First-principles data

amorphous InGaZnO4 (a-InGaZnO4), O atom (neighbours Ga at 1.82 Å (which has 5 O), Zn at 1.94 Å (4 O), In at 2.09 Å (5 O); 2.69 Å from the defect) at an O vacancy holding one H (charge -1; as H on metal; the missing O was bonded to 2 In and 2 Zn; nearest metals Zn at 1.6 Å, Zn at 2.2 Å, In at 2.3 Å, In at 2.6 Å and Zn at 3.1 Å) by LAK on r2SCAN geometries (remark: such values missed their lab check; a learned potential made the glass; it may ionize in a larger cell; metals trap two of the electrons, and in HSE06 such forms are almost never as stable as charge +1; includes a lasting rearrangement of the glass) -> ¹⁷O quadrupole coupling C_Q (eQV_zz/h) 5.15 MHz, EFG asymmetry parameter η 0.40